Simulation summary

Calculations on the (001) surface of TiNb2B4 in Immm with r2SCAN yield a surface energy of 3.45 J/m2.

Calculations on the (100) LiCu15Cd8Si8Se24S8 surface in #1 with r2SCAN yield a surface energy of 0.50 J/m2.